First-principles data

near-interface Si dangling bond (back bonds: 2 N, 1 O) in Si<sub>2</sub>N<sub>2</sub>O on Si(001), 3.4 Å into the amorphous Si2N2O from interface 2, total charge 0, reaction: Si-H + HF → Si-F + H2 / RPBE (remark: one path at one site in one model; the reactants have a lower arrangement; not checked against measurements) / forward barrier 1.39 eV / reaction energy (final less initial state) -0.63 eV
an O vacancy near the interface of Al2O3 on cation-terminated In0.5Ga0.5As(001), 1.0 Å into the amorphous Al2O3 from interface 1, the upper cation-terminated (001) face of In0.5Ga0.5As against Al2O3, total charge +1, reaction: H in the O vacancy → the vacancy + H on a nearby anion / HISS (remark: one path at one site in one model; not checked against measurements) / forward barrier 2.69 eV / reverse barrier 1.00 eV / reaction energy (final less initial state) 1.69 eV
an O vacancy near the interface of amorphous HfO2 on amorphous InGa3Zn2O8, 0.2 Å into the amorphous HfO2 from interface 1, total charge +1, reaction: H in the O vacancy → the vacancy + H on a nearby anion / HISS (remark: one path at one site in one model; not checked against measurements) / forward barrier 1.19 eV / reverse barrier 0.70 eV / reaction energy (final less initial state) 0.49 eV
C dangling bond (backed by three Si, a C adatom over a second-layer C) near the interface of nitrided SiO2 on the polar faces of 4H-SiC, 0.5 Å into the amorphous SiO2 from interface 1, the Si face, (0001), of 4H-SiC against nitrided SiO2, total charge 0, reaction: C• + H2 → C-H + H / LC-ωPBE (remark: one path at one site in one model; the same calculation in HSE06 missed its lab check) / forward barrier 0.43 eV / reverse barrier 0.62 eV / reaction energy (final less initial state) -0.19 eV
regular silicon–oxygen bond near the interface of amorphous SiO<sub>2</sub> deposited on amorphous InGaZnO<sub>4</sub> (model 2), 0.8 Å into the amorphous SiO2 from interface 2, total charge 0, reaction: Si-O + H2 → Si-H + H-O / HSE06 (remark: one path at one site in one model; an end point may not be fully relaxed; more than one step, with one saddle converged; the path dips below its start; not checked against measurements) / forward barrier 1.53 eV
Si dangling bond (backed by three O) near the interface of SiO2 on Si(001) under 1.5% biaxial tension, 3.6 Å into the amorphous SiO2 from interface 2, total charge 0, reaction: Si• + H2 → Si-H + H / r2SCAN (remark: one path at one site in one model; the same calculation in HSE06 missed its lab check) / forward barrier 0.47 eV / reverse barrier 0.07 eV / reaction energy (final less initial state) 0.40 eV
dangling bond of N3≡Si• type near the Si<sub>3</sub>N<sub>4</sub> interface with both polar faces of GaN, 1.0 Å into the amorphous Si3N4 from interface 2, the N face, (000-1), of GaN against Si3N4, total charge 0, reaction: Si• + H2O → Si-OH + H / r2SCAN+rVV10 (remark: one path at one site in one model; the released atom ends up bonded, not free; not checked against measurements) / forward barrier 0.16 eV
regular Si-Si bond site in the near-interface region of SiO<sub>2</sub> on (001)-oriented Si<sub>0.75</sub>Ge<sub>0.25</sub> pseudomorphically strained to Si, 1.6 Å into the Si0.75Ge0.25 from interface 1, total charge 0, reaction: Si-Si + H2 → Si-H + H-Si / HSE06 (remark: one path at one site in one model; the reactants have a lower arrangement; not checked against measurements) / forward barrier 1.69 eV / reaction energy (final less initial state) 0.02 eV
oxygen vacancy near the a-Al<sub>2</sub>O<sub>3</sub>/a-InGa<sub>3</sub>Zn<sub>2</sub>O<sub>8</sub> interface, 0.7 Å into the amorphous Al2O3 from interface 1, total charge 0, reaction: the O vacancy + H2 → 2 H on its cations / RPBE (remark: one path at one site in one model; the reactants have a lower arrangement; not checked against measurements) / forward barrier 0.34 eV / reaction energy (final less initial state) -1.59 eV
regular network Zn-O bond near the interface of a-In<sub>3</sub>GaZn<sub>2</sub>O<sub>8</sub> with an a-HfO<sub>2</sub> overlayer, 0.9 Å into the amorphous HfO2 from interface 1, total charge 0, reaction: Zn-O + H2 → Zn-H + H-O / RPBE (remark: one path at one site in one model; the bonds that change differ from those named; not checked against measurements) / forward barrier 1.06 eV / reverse barrier 0.72 eV / reaction energy (final less initial state) 0.34 eV
near-interface Si dangling bond (back bonds: 2 N, 1 O) in Si<sub>4</sub>O<sub>5</sub>N<sub>2</sub> on Si(001), 4.1 Å into the amorphous Si4O5N2 from interface 1, total charge 0, reaction: Si-H + H2O → Si-OH + H2 / HISS (remark: one path at one site in one model; an end point may not be fully relaxed; not checked against measurements) / forward barrier 0.07 eV / reverse barrier 2.00 eV / reaction energy (final less initial state) -1.92 eV
regular network Hf-O bond near the interface of a-SiO<sub>2</sub> with an a-HfO<sub>2</sub> overlayer, 2.1 Å into the amorphous HfO2 from interface 1, total charge 0, reaction: among the atoms of Hf-O + NH3, a step that breaks Hf-O, Hf-O, Hf-O, Hf-O, Hf-O, Hf-O, Hf-O and N-H and forms Hf-O, Hf-N, Hf-O and O-H / r2SCAN+rVV10 (remark: one path at one site in one model; a more direct path may be much lower; an end point may not be fully relaxed; more than one step, with one saddle converged; not checked against measurements) / forward barrier 2.58 eV / reverse barrier 0.06 eV